| Compound | Space group | Case | Functional | Remark | Result |
|---|---|---|---|---|---|
| the reaction CH2C(O)CHC(C)O* → CH2C(CH)O* + CCO* on Ru(0001) | - | - | rev-vdW-DF2 | - | transition-state C–C bond length for the bond being broken 1.93 Å; ν‡ (magnitude of the imaginary frequency, fixed slab) 471 cm⁻¹; total net Bader charge of the adsorbed species in the TS geometry -1.25 e; zero-point vibrational energy correction to the forward reaction barrier -0.09 eV |
| amorphous In-Zn oxide (In:Zn = 1:5) | - | Zn atom (bonded to 4 O at 1.92 to 2.11 Å), defect-free, quenched sample 1 | HSE06 on r2SCAN geometries | such values missed their lab check; a learned potential made the glass | ⁶⁷Zn quadrupolar coupling constant C_Q 30.3 MHz |
| HCOOH adsorbed on bare Ge(100), with buckled dimers (p(2×2)) | - | coverage 0.78 per nm², intact | r2SCAN+rVV10 | this method missed its lab check | energy of adsorption, negative when adsorption is favorable -0.89 eV |
| rock-salt AlN co-doped with 33.3 at.% Ca and 16.7 at.% V (cation basis) | - | stress-free, one quasi-random Al24Ca16V8N48 cell | PBEsol | the same calculation in HSE06 missed its lab check | calculated energy band gap (counting any defect levels) 1.18 eV |
| one He atom on free-standing monolayer 1H-WS2 with two S vacancies, one in each face and as close as they can be | - | in its physisorption well | HSE06-D3(BJ) on r2SCAN+rVV10 geometries | - | calculated E_g at Γ (79-atom periodic sheet) 1.82 eV |
| AlN(0001) with 3/4 ML NH₂ and 1/4 ML NH₃ on the top-layer Al atoms | - | reaction NH2* + BuSH → SBu* + NH3 (BuSH = butanethiol), 1.00 nm² cell, gas at 10 Pa | transition-state theory on HSE06-D3(BJ)//r2SCAN+rVV10 | r2SCAN+rVV10 missed its lab check on sticking probabilities; the polar slab has an unscreened field; the saddle may be that of another motion | lg(r_net / s⁻¹) per site, competing pathways excluded, T = 150 °C -18.6; lg(r_net / s⁻¹) per site, competing pathways excluded, T = 250 °C -15.0; lg(r_net / s⁻¹) per site, competing pathways excluded, T = 350 °C -12.6; lg(r_net / s⁻¹) per site, competing pathways excluded, T = 450 °C -10.8 |
| Co(CH₂CHCH₂)(CO)₃/SiH₂Cl₂ thermal ALD of CoSi₂ (Co(CH₂CHCH₂)(CO)₃ dosed first) on Si-terminated CoSi₂(111) | - | doses: 10 Pa for 2 s then 100 Pa for 10 s, with 5 s purges | a mean-field microkinetic model on RPBE//rev-vdW-DF2 (worse than guessing on published processes) | this model missed its lab check; growth from the precursor alone may be false; the model has no sink for the precursor's carbon, so any that stays limits growth; saturation is unsure, as dense layers rebuild the surface; no growth of CoSi2; that may be false, as this functional puts deposition too far uphill | net Co growth per cycle at 100 °C 0.00 atoms/nm²; net Si growth per cycle at 100 °C 0.00 atoms/nm²; net Co growth per cycle at 200 °C 0.00 atoms/nm²; net Si growth per cycle at 200 °C 0.00 atoms/nm²; net Co growth per cycle at 300 °C 0.00 atoms/nm²; net Si growth per cycle at 300 °C 0.00 atoms/nm² |
| Cs + Pt system (two neutral atoms in free space) | - | lowest electronic state found | scalar-relativistic r2SCAN | - | energy of the next electron configuration found above the lowest at 2.4 Å separation 0.97 eV |
| the reaction Cu(hfac)2* → Cu(CF3C(O)CC(CF3)O)(hfac)* + H* on Cu(111) | - | hfac: hexafluoroacetylacetonate | rev-vdW-DF2 | the barrier may be too low, as DFT didn't follow the whole path | C-H bond length in the transition state (breaking bond) 1.66 Å; ν‡ (magnitude of the imaginary frequency, fixed slab) 858 cm⁻¹; total net Bader charge of the adsorbed species in the TS geometry -1.24 e; zero-point vibrational energy correction to the forward reaction barrier -0.22 eV |
| polar orthorhombic (Pca21) Hf0.5Zr0.5O2 with Gd on 6.25% of the cation sites and compensating vacancies on 1.56% of the O sites | - | (111) film at -1% biaxial strain, one quasi-random Hf15Zr15Gd2O63 cell, uniform polarization reversal with oxygen crossing the cation planes, through Pbcm | PBEsol | the same calculation in r2SCAN+rVV10 missed its lab check; real films switch at far lower fields | intrinsic E_c from the steepest slope of the path (forward) 16.8 MV/cm; intrinsic coercive field from max. dE/dP along the path, backward switching 16.0 MV/cm |
| gas-phase DEA channel P(CF₃)₃ + e⁻ → P(CF₃)₂⁻ + CF₃ | - | - | ωB97M-V//ωB97X-D3(BJ) | not checked against measurements | 0 K thermochemical limit for the reaction 0.21 eV |
| polar o-ZrO₂ with 3.12% of the cations replaced by Sn | - | stress-free, one quasi-random Zr31SnO64 cell, single domain, axis 1 the long one and 3 along the polarization as counted from fluorite | LDA | not checked against measurements | elastic constant C11 393 GPa; elastic constant C22 391 GPa; elastic constant C33 371 GPa; elastic constant C23 131 GPa; elastic constant C13 123 GPa; elastic constant C12 162 GPa |
| amorphous oxide with a metal composition of In:Ga:Zn = 2:1:2 | - | In atom (with a share of the trapped electrons; neighbours O at 2.11, 2.14, 2.18, 2.22 and 2.43 Å; nearest metal In at 2.79 Å; 3.56 Å from the defect) at an O vacancy holding one H (charge -1; as H on metal; the missing O was bonded to 1 In, 1 Ga and 1 Zn; nearest metals Ga at 1.9 Å, Zn at 1.9 Å, In at 2.2 Å, In at 3.5 Å and Ga at 3.5 Å) | LAK ΔSCF on r2SCAN geometries | not checked against measurements; a learned potential made the glass; it may ionize in a larger cell; metals trap two of the electrons, and in HSE06 such forms are almost never as stable as charge +1; without the cell's charged background, about 0.2 eV higher per unit of positive charge | In 3d core-level binding energy shift relative to the In average in the defect-free film -0.61 eV |
| NiAl | Pm-3m | freestanding [100]-oriented nanowire, 0.91 nm in diameter,, 16 atoms per repeat, as Al8Ni8, 300 K, current along the wire | r2SCAN | not checked against measurements; magnetic here, unlike the bulk, perhaps spuriously; functionals differ widely on its moments | ballistic-limit conductance (chemical potential shift Δμ = -0.2 eV) 9.29 G₀; ballistic-limit conductance (chemical potential shift Δμ = -0.1 eV) 10.2 G₀; ballistic-limit conductance (chemical potential shift Δμ = +0.1 eV) 7.61 G₀; ballistic-limit conductance (chemical potential shift Δμ = +0.2 eV) 7.77 G₀ |
| β-Si₃N₄ | - | complex of P replacing Si and H in an interstitial position, charge +1, spin 1/2, about C1 symmetry, nucleus: N with 1 P at 1.66 Å and 2 Si at 1.79 Å, 2.47 Å from the atom with the most spin | HSE06 | this charge is never the stable one | integrated p spin density inside the atomic PAW sphere 0.022 electrons |
| one Ag atom on free-standing monolayer 1T-PtS2 with two S vacancies, one in each face and as close as they can be | - | - | RPBE on r2SCAN+rVV10 geometries | the same calculation in r2SCAN+rVV10 missed its lab check; the empty opening is metastable | E_b at the lowest-energy site, relative to the free atom (positive = bound) 1.78 eV; transition-state energy for penetration relative to the free atom -0.01 eV; energy relative to an adatom on the pristine sheet at its deepest site -1.26 eV; energy relative to an adatom on the pristine sheet at the transition state for passing through 0.52 eV |
| gaseous CClBr2⁻ | - | anion of: dibromochloromethyl radical | ωB97M-V//ωB97X-D3(BJ) | - | GS spin multiplicity 1 |
| 4H-SiC(0001), with one H on each top Si atom | - | surface C atom (bonded to 4 Si; 0.6 Å below the surface's top heavy atom; one of 12 alike) | HSE06 ΔSCF on r2SCAN+rVV10 geometries | - | vacuum-referenced C 1s core-level binding energy calibrated against one experimental peak 288.08 eV; C 1s core-level shift with respect to the substrate line 0.04 eV |
| gas-phase dissociative electron attachment e⁻ + Ru(cod)(CO)3 → Ru(cod)(CO)2⁻ + CO | - | cod: 1,5-cyclooctadiene | B2GP-PLYP-D3(BJ)//ωB97X-D3(BJ) | not checked against measurements | 0 K thermochemical limit for the reaction 0.36 eV |
| gaseous FeF2(CO)2 | - | name: dicarbonyldifluoroiron | ωB97M-V without VV10//ωB97X-D3(BJ) | not checked against measurements | isotropic static electronic polarizability 7.91 Å³ |
| amorphous oxide with a metal composition of In:Ga:Zn = 10:1:1 | - | O atom (bonded to 3 In and 1 Zn at 1.95 to 2.43 Å), defect-free, quenched sample 3 | HSE06 on r2SCAN geometries | such values missed their lab check; a learned potential made the glass | ¹⁷O C_Q 3.28 MHz |
| InGaZnO₄ (amorphous) | - | In atom (bonded to 6 O at 2.09 to 2.51 Å), defect-free, quenched sample 8 | LAK on r2SCAN geometries | such values missed their lab check, which had only other elements; a learned potential made the glass | nuclear quadrupole interaction constant C_Q(¹¹⁵In) -269 MHz |
| the gas-phase dissociative ionization e⁻ + AsO2H → AsO2⁺ + H + 2 e⁻ | - | - | CCSD(T)//ωB97X-D3(BJ) | not checked against measurements | 0 K thermochemical limit for the reaction 13.20 eV |
| thermal ALD of IrAl on Al/Ir-terminated IrAl(110) from Ir(C2H4)2Cp, then AlCl3, then H2 | - | doses: 10 Pa for 2 s then 100 Pa for 10 s then 100 Pa for 10 s, with 5 s purges | a mean-field microkinetic model on r2SCAN+rVV10//rev-vdW-DF2 (worse than guessing on published processes) | this model missed its lab check; the model has no sink for the precursor's carbon, so any that stays limits growth | minimum ALD-window substrate temperature (50–400 °C scanned) 325 °C |
| Al | Fm-3m | Ag solute substituting for Al at the 60° dislocation with Burgers vector 1/2⟨110⟩, Burgers vector 1/2⟨110⟩, line along ⟨110⟩, glide plane (111), one defect per 8.5 Å of line | PBEsol | the same calculation in r2SCAN missed its lab check | defect–dislocation binding energy, positive for attraction 0.05 eV |
| Si–Si bond scission in SiH(GeH₃)(SiH₃)-SiH₃ (SiGe cluster model) by aqueous F⁻ | - | 3 further explicit waters, etchant at 1 mol/L, associative path | B3LYP-D4/C-PCM | this method missed its lab check | ΔG(lower → upper point) at T = 25 °C using the barrier-determining pair from ωB97M-V 133.1 kJ mol⁻¹ |
| a single Pd adatom on Pd(100) | - | - | RPBE | the same calculation in r2SCAN+rVV10 missed its lab check on barriers; the slab's magnetism may be an artefact | lowest-barrier direction's hop activation energy 0.659 eV; energy barrier for the exchange mechanism with a surface atom 0.843 eV |
| GaAs (F-43m) with Se on 3.12% of the As sites (6.9×10²⁰ cm⁻³) | - | periodic array of neutral dopants, at the undoped r2SCAN lattice, no spin-orbit coupling | LAK on r2SCAN geometries | the same calculation in HSE06 missed its lab check | calculated ΔE_g (undoped host, same electron density, jellium background) -0.007 eV |
| interstitial B at the coincidence interface of Al3Sc(111) with Ti-terminated TiN(111) | - | one solute atom per 0.87 nm², matched at 1:4 surface cells, rotated by 0°, TiN strained by -3.4% and -3.4% | RPBE | not checked against measurements; an idealized interface, with no sites tried inside the TiN | ΔE_seg for the preferred segregation site, vs an interstitial site in bulk Al₃Sc (<0 = bound) -0.41 eV |
| methylated amorphous SiO2 (a model of SiOCH), with 2.8 Si-CH3 and 1.4 OH per nm², carrying the product of O-H* + Ru(dmbd)(CO)3 → O-Ru(CO)3(dmbd·H)* | - | reaction Ru(CO)3(dmbd·H)* + H2 → RuH(CO)3* + dmbd·H2, 1.45 nm² cell | HSE06-D3(BJ)//r2SCAN+rVV10 | not checked against measurements; a higher saddle may lie on the way; one patch of a glass that a learned potential made; the slab may have a lower form | ΔE‡ (from the adsorbed state) 0.91 eV; E_TS − E(separated reactants) 0.82 eV |
| (10-14)-oriented NiCl₂ surface | - | reaction Ni* + Cl* + CH3COOH(g) → Ni(CH3COO)* + HCl(g) at a top Ni atom (originally bonded to 5 Cl), 1.44 nm² cell | HSE06-D3(BJ)//r2SCAN+rVV10 | not checked against measurements | reaction energy of the ligand uptake step 0.38 eV |
| periclase (MgO) | - | N in an interstitial position | r2SCAN with HSE06 band edges | a lower state may be missing | ZPL for capture of a valence-band hole (initial charge state -1) 3.94 eV; Franck-Condon shift d_FC for capture of a hole by a center of charge -1 1.43 eV; ⟨ħω⟩ (h⁺ capture, initial q = -1) 83 meV; lower bound on the Huang–Rhys factor S for hole capture in charge state -1 17.2; classical nonradiative hole-trapping barrier (defect charge -1 before capture) 1.11 eV; spectral width of the emission at T = 300 K (h⁺ capture, initial q = -1) 0.84 eV |